{"compound": "Rh(C2H4)2(acac) adsorbate on Rh(100)", "system": "acac: acetylacetonate", "method": "rev-vdW-DF2", "shortest bond from adsorbate Rh to surface Rh [Å]": 2.85, "shortest bond from adsorbate C to surface Rh [Å]": 2.14, "shortest bond from adsorbate H to surface Rh [Å]": 1.83, "shortest bond from adsorbate O to surface Rh [Å]": 2.04, "longest Rh-C bond length within the adsorbate [Å]": 2.19, "longest C-C bond length within the adsorbate [Å]": 1.51}